With GGA-PBEsol, we obtain for Sc2AgSi2 in P4/mbm an E_f of -0.7 eV per atom.
Calculations on La4CO3 in Cmmm, orthorhombic with r2SCAN meta-GGA yield a K0 of 123 GPa.
With HSE06 with independent particles, we obtain for CrKRb2Cl6 in Fm-3m, cubic an Abbe number from the HSE06 band structure of 30.5, an independent-particle optical dielectric constant from the HSE06 band structure of 2.73 and a HSE06 absorption coefficient at 193 nm of 46.66 per μm.
Calculations on cubic BaSnO3 in Pm-3m with Meep, on r²SCAN with the gap of HSE06 yield a polarization extinction ratio (PER) of the wire grid at 248 nm of 3.4 dB and a WGP transmission T (λ = 248 nm) of 86 %.